Formula & System & Functional & Remark & Result \\
\hline
OH on Si(111) terminated by one CH$_3$ group per surface Si atom & coverage 0.87 per nm², intact & ωB97M-V//r2SCAN+rVV10 & not checked against measurements; a bond of the surface opens & E$_{slab}$+ads − E$_{slab}$ − E$_{ads}$,free -1.43 eV \\
CoCp(CO)2 adsorbed on amorphous SiO2 with 4.1 Si-CH3 per nm² & coverage 0.69 per nm², intact & r2SCAN+rVV10 & not checked against measurements; one small patch, and a learned potential made the glass & E$_{slab}$+ads − E$_{slab}$ − E$_{ads}$,free -0.66 eV \\
InMe3 adsorbed on fluorinated monoclinic HfO2(001), with 7.6 bridging F per nm² & coverage 0.95 per nm², intact & r2SCAN+rVV10 & not checked against measurements; one of several forms of this termination; the surface is metastable, as it has a lower form & E$_{slab}$+ads − E$_{slab}$ − E$_{ads}$,free -1.23 eV \\
(2,4-dimethylpentadienyl)(ethylcyclopentadienyl)ruthenium adsorbed on bare RuAl(110) & coverage 1.00 per nm², intact & r2SCAN+rVV10 & this method missed its lab check; partly dissociated, with a bond stretched by over 18% & E$_{slab}$+ads − E$_{slab}$ − E$_{ads}$,free -2.90 eV \\
Sn(OMe)4 adsorbed on hydroxylated α-Al2O3(0001), with 15.3 bridging OH per nm² & coverage 0.73 per nm², intact & RPBE-D3//r2SCAN+rVV10 & not checked against measurements & E$_{slab}$+ads − E$_{slab}$ − E$_{ads}$,free -1.72 eV \\
NH$_3$ on C-precovered Mo(321) (9.0 C/nm²) & 1.11 nm² cell & r2SCAN+rVV10//rev-vdW-DF2 & the same calculation in rev-vdW-DF2 missed its lab check on clean surfaces; the surface itself rearranges; the search may have missed a lower arrangement of the layer; may include a further rebuilding of the surface & chemisorption or physisorption energy (negative if bound) -1.43 eV; adsorption energy difference from the bare surface (positive if weaker) -0.13 eV \\
EtSH adsorbed on Ge(100)-(2×1), with one OH and one H on each dimer, and every OH on the same side of the row & coverage 0.78 per nm², intact & RPBE-D3//r2SCAN+rVV10 & not checked against measurements & E$_{slab}$+ads − E$_{slab}$ − E$_{ads}$,free -0.55 eV \\
SiCl2 adsorbed on Ru(0001), with a full layer of H in fcc hollows & coverage 0.99 per nm², intact & vdW-DF2 & not checked against measurements; a bond of the surface opens & E$_{slab}$+ads − E$_{slab}$ − E$_{ads}$,free -1.32 eV \\
HCl on the Si-terminated TiSi$_2$(111) slab (Strukturbericht C54, initial Cl adatom density 7.3 per nm²) & 1.36 nm² cell & rev-vdW-DF2 & this method missed its lab check on clean surfaces; the surface itself rearranges; the layer rearranges into a lower form than its reference; the layer has a lower arrangement that the search missed; may include a further rebuilding of the surface & chemisorption or physisorption energy (negative if bound) -0.25 eV; adsorption energy difference from the bare surface (positive if weaker) -0.02 eV \\
SiCl$_4$/anatase-TiO$_2$(001), clean surface & coverage 0.78 per nm², intact & r2SCAN+rVV10 & not checked against measurements; the real surface's reconstruction is left out; at best metastable, as a reacted form is lower in r2SCAN+rVV10 & E$_{slab}$+ads − E$_{slab}$ − E$_{ads}$,free -1.97 eV \\
Cu(hfac)2 adsorbed on Al-terminated θ-CuAl2(001) precovered with 0.5 hfac per nm² & 1.83 nm² cell, hfac: hexafluoroacetylacetonate & r2SCAN+rVV10//rev-vdW-DF2 & the same calculation in rev-vdW-DF2 missed its lab check on clean surfaces; an adsorbed state may be short-lived; it may split as it lands & chemisorption or physisorption energy (negative if bound) -6.39 eV; adsorption energy difference from the bare surface (positive if weaker) 0.11 eV \\